H⁺ release from aqueous [Cu(NH$_{2}$OH)(H$_{2}$O)$_{3}$]⁺ yielding dissolved [Cu(NH$_{2}$OH)(OH)] plus 2 H$_{2}$O, ligand, in any protonation state: hydroxylamine; r²SCAN-D4/SMD//B3LYP-D4 with 12 explicit outer waters (remark: the same calculation in ωB97M-V/SMD missed its lab check; the method's mean absolute error on like measurements is 2.6 log units); pK_a at 25 °C: 5.4
acid dissociation [WO$_{2}$(C$_{2}$H$_{4}$NO$_{2}$)(OH)(H$_{2}$O)] ⇌ [WO$_{2}$(C$_{2}$H$_{4}$NO$_{2}$)(OH)$_{2}$]⁻ + H⁺ in water, ligand, in any protonation state: glycinate; DLPNO-CCSD(T)/CBS//B3LYP-D4 plus ωB97M-V/SMD solvation with no outer waters and a literature proton hydration energy (remark: the same calculation in ωB97M-V/SMD missed its lab check; the method's mean absolute error on like measurements is 4.4 log units); pK_a at 25 °C: 3.7
the aqueous equilibrium [Sc(OH)3(H2O)3] ⇌ [Sc(OH)4(H2O)2]⁻ + H⁺; ωB97M-V/SMD//B3LYP-D4 with 12 explicit outer waters (remark: this method missed its lab check; the method's mean absolute error on like measurements is 1.6 log units); pK_a at 25 °C: 10.3; standard Gibbs free energy of reaction at 25 °C: 58.8 kJ/mol
the aqueous equilibrium [GeF(OH)3(H2O)] ⇌ [GeF(OH)4]⁻ + H⁺; DLPNO-CCSD(T)/CBS//B3LYP-D4 plus ωB97M-V/SMD solvation with no outer waters and a literature proton hydration energy (remark: the same calculation in ωB97M-V/SMD missed its lab check; the method's mean absolute error on like measurements is 4.4 log units); pK_a at 25 °C: 5.3
acid ionization C$_{2}$H$_{8}$NO⁺(aq) ⇌ H⁺(aq) + C$_{2}$H$_{7}$NO(aq), ligand, in any protonation state: ethanolamine; ωB97M-V/SMD//B3LYP-D4 with no outer waters and a literature proton hydration energy (remark: this method missed its lab check; the method's mean absolute error on like measurements is 3.0 log units); pK_a at 25 °C: 7.2; standard Gibbs free energy of reaction at 25 °C: 41.1 kJ/mol
the aqueous equilibrium [Fe(OH)2(H2O)4]⁺ ⇌ [Fe(OH)3(H2O)3] + H⁺; ωB97M-V/SMD//B3LYP-D4 with no outer waters and a literature proton hydration energy (remark: this method missed its lab check; the method's mean absolute error on like measurements is 4.1 log units); pK_a at 25 °C: 5.0; standard Gibbs free energy of reaction at 25 °C: 28.7 kJ/mol
ionization of [Pd(C$_{6}$H$_{5}$N$_{3}$)(H$_{2}$O)$_{3}$]²⁺ in water to H⁺ and the conjugate base [Pd(C$_{6}$H$_{4}$N$_{3}$)(H$_{2}$O)$_{3}$]⁺, ligand, in any protonation state: benzotriazole; DLPNO-CCSD(T)/CBS//B3LYP-D4 plus ωB97M-V/SMD solvation with no outer waters and a literature proton hydration energy (remark: the same calculation in ωB97M-V/SMD missed its lab check; the method's mean absolute error on like measurements is 4.4 log units); pK_a at 25 °C: -1.1
acid dissociation [CeF(H₂O)₇]²⁺ ⇌ [CeF(OH)(H₂O)₅]⁺ + H₂O + H⁺ in water; ωB97M-V/SMD//B3LYP-D4 with no outer waters and a literature proton hydration energy (remark: this method missed its lab check; the method's mean absolute error on like measurements is 4.1 log units); pK_a at 25 °C: 10.9; standard Gibbs free energy of reaction at 25 °C: 62.3 kJ/mol
acid dissociation [MoO$_{2}$(C$_{6}$H$_{5}$O$_{2}$)(OH)(H$_{2}$O)] ⇌ [MoO$_{2}$(C$_{6}$H$_{4}$O$_{2}$)(OH)(H$_{2}$O)]⁻ + H⁺ in water, ligand, in any protonation state: catecholate; ωB97M-V/SMD//B3LYP-D4 with 12 explicit outer waters plus a DLPNO-CCSD(T) correction found without them (remark: the same calculation in ωB97M-V/SMD missed its lab check; the method's mean absolute error on like measurements is 1.9 log units); pK_a at 25 °C: 7.2
ionization of [CrF(H$_{2}$O)$_{5}$]²⁺ in water to H⁺ and the conjugate base [CrF(OH)(H$_{2}$O)$_{4}$]⁺; PBE0-D3(BJ)/SMD//B3LYP-D4 with 12 explicit outer waters (remark: the same calculation in ωB97M-V/SMD missed its lab check; the method's mean absolute error on like measurements is 2.2 log units); pK_a at 25 °C: 1.9
[Au(NH$_{3}$)$_{3}$(H$_{2}$O)]3+ = [Au(NH$_{3}$)$_{3}$(OH)]2+ + H+ (aqueous); ωB97M-V/C-PCM//B3LYP-D4 with no outer waters and a literature proton hydration energy (remark: the same calculation in ωB97M-V/SMD missed its lab check); pK_a at 25 °C: -18.0
dissociation of H$_{3}$NSO$_{3}$ into H⁺ and H$_{2}$NSO$_{3}$⁻ in aqueous solution, ligand, in any protonation state: sulfamate; ωB97M-V/SMD//B3LYP-D4 with 12 explicit outer waters (remark: the method's mean absolute error on like measurements is 1.1 log units); pK_a at 25 °C: 0.8; standard Gibbs free energy of reaction at 25 °C: 4.7 kJ/mol
the aqueous equilibrium [Ni(H2O)6]²⁺ ⇌ [Ni(OH)(H2O)5]⁺ + H⁺; LC-ωPBE-D3(BJ)/SMD//B3LYP-D4 with no outer waters and a literature proton hydration energy (remark: the same calculation in ωB97M-V/SMD missed its lab check; the method's mean absolute error on like measurements is 4.1 log units); pK_a at 25 °C: 10.7
ionization of [Ga(C$_{6}$H$_{5}$O$_{2}$)(H$_{2}$O)$_{4}$]²⁺ in water to H⁺ and the conjugate base [Ga(C$_{6}$H$_{4}$O$_{2}$)(H$_{2}$O)$_{4}$]⁺, ligand, in any protonation state: catecholate; ωB97M-V/C-PCM//B3LYP-D4 with no outer waters and a literature proton hydration energy (remark: the same calculation in ωB97M-V/SMD missed its lab check); pK_a at 25 °C: -9.9
acid ionization C$_{5}$H$_{6}$N⁺(aq) ⇌ H⁺(aq) + C$_{5}$H$_{5}$N(aq), ligand, in any protonation state: pyridine; ωB97M-V/SMD//B3LYP-D4 with 12 explicit outer waters plus a DLPNO-CCSD(T) correction found without them (remark: the method's mean absolute error on like measurements is 1.0 log units); pK_a at 25 °C: 4.8
the aqueous equilibrium [LaF5(H2O)]²⁻ ⇌ [LaF5(OH)]³⁻ + H⁺; ωB97M-V/SMD//B3LYP-D4 with 12 explicit outer waters (remark: this method missed its lab check; the method's mean absolute error on like measurements is 1.6 log units); pK_a at 25 °C: 12.9; standard Gibbs free energy of reaction at 25 °C: 73.8 kJ/mol
the aqueous equilibrium [Ru(C3H4N2)(H2O)5]³⁺ ⇌ [Ru(C3H4N2)(OH)(H2O)4]²⁺ + H⁺, ligand, in any protonation state: imidazole; ωB97M-V/SMD//B3LYP-D4 with 12 explicit outer waters (remark: this method missed its lab check; the method's mean absolute error on like measurements is 1.6 log units); pK_a at 25 °C: -2.8; standard Gibbs free energy of reaction at 25 °C: -15.7 kJ/mol
protolytic equilibrium [Mn(OH)$_{2}$(H$_{2}$O)$_{4}$] ⇌ H⁺ + [Mn(OH)$_{3}$(H$_{2}$O)$_{2}$]⁻ + H$_{2}$O in aqueous medium; PBE0-D3(BJ)/SMD//B3LYP-D4 with 12 explicit outer waters (remark: the same calculation in ωB97M-V/SMD missed its lab check; the method's mean absolute error on like measurements is 2.2 log units); pK_a at 25 °C: 10.3
ionization of [Ni(NH$_{3}$)$_{3}$(H$_{2}$O)$_{3}$]²⁺ in water to H⁺ and the conjugate base [Ni(NH$_{3}$)$_{3}$(OH)(H$_{2}$O)$_{2}$]⁺; ωB97M-V/C-PCM//B3LYP-D4 with no outer waters and a literature proton hydration energy (remark: the same calculation in ωB97M-V/SMD missed its lab check); pK_a at 25 °C: 10.8
[V(H$_{2}$O)$_{6}$]3+ = [V(OH)(H$_{2}$O)$_{5}$]2+ + H+ (aqueous); r²SCAN-D4/SMD//B3LYP-D4 with 12 explicit outer waters (remark: the same calculation in ωB97M-V/SMD missed its lab check; the method's mean absolute error on like measurements is 2.6 log units); pK_a at 25 °C: 1.0
aqueous deprotonation step [NbOCl$_{2}$(OH)$_{2}$(H$_{2}$O)]⁻ → [NbOCl$_{2}$(OH)$_{3}$]²⁻ + H⁺; ωB97M-V/SMD//B3LYP-D4 with no outer waters and a literature proton hydration energy (remark: this method missed its lab check; the method's mean absolute error on like measurements is 4.1 log units); pK_a at 25 °C: 5.0; standard Gibbs free energy of reaction at 25 °C: 28.3 kJ/mol
dissociation of HNO$_{2}$ into H⁺ and NO$_{2}$⁻ in aqueous solution, ligand, in any protonation state: nitrite; r²SCAN-D4/SMD//B3LYP-D4 with no outer waters and a literature proton hydration energy (remark: the same calculation in ωB97M-V/SMD missed its lab check; the method's mean absolute error on like measurements is 3.4 log units); pK_a at 25 °C: 3.5
acid dissociation [Co(C$_{4}$H$_{4}$O$_{6}$)(H$_{2}$O)$_{3}$] ⇌ [Co(C$_{4}$H$_{3}$O$_{6}$)(H$_{2}$O)$_{3}$]⁻ + H⁺ in water, ligand, in any protonation state: L-tartrate; ωB97M-V/SMD//B3LYP-D4 with no outer waters and a literature proton hydration energy (remark: this method missed its lab check; the method's mean absolute error on like measurements is 4.1 log units); pK_a at 25 °C: 10.6; standard Gibbs free energy of reaction at 25 °C: 60.7 kJ/mol
loss of H⁺ and H$_{2}$O from [Cu(C$_{2}$H$_{3}$O$_{2}$)(H$_{2}$O)$_{5}$]⁺ to give [Cu(C$_{2}$H$_{3}$O$_{2}$)(OH)(H$_{2}$O)$_{3}$] in water, ligand, in any protonation state: acetate; PBE0-D3(BJ)/SMD//B3LYP-D4 with 12 explicit outer waters (remark: the same calculation in ωB97M-V/SMD missed its lab check; the method's mean absolute error on like measurements is 2.2 log units); pK_a at 25 °C: 5.0